Computed values

compound & system & method & remark & Cartesian IFC between the bonded atoms in the bond direction [eV/Å²] \\
\hline
pristine Ir(111) slab & band of the Ir-C stretch of CH2 bonded to C and Ir (one mode per cell) at the reacting site before the step ZnEt* → Zn* + Et* (earlier: ZnEt2 dissociates at its bond to Et), 1.0 nm² supercell & r2SCAN+rVV10 & noisy force constants & 6.4 \\